DFT results

compound & symmetry & method & remark & result \\
\hline
tetragonal AgCuHgSnTe4 & I-4 & r2SCANh & - & net spin moment 0.00 μB per atom \\
tetragonal Ti5AlPb2 & I4/mcm & DFT-r2SCAN & the magnetic order is undecided & net spin moment 0.00 μB per atom \\
monoclinic CaPr7Nb8O32 & C2 & DFT-HSE06 & 4f levels left out & calculated Eg 0.07 eV \\
rhombohedral Mg2GaSbO6 & R3 & the study of doping limits (r2SCAN, against HSE06's band edges) & - & EC − EF at the n-type doping limit 1.22 eV; p-type Fermi-level pinning energy above the valence-band maximum 2.31 eV \\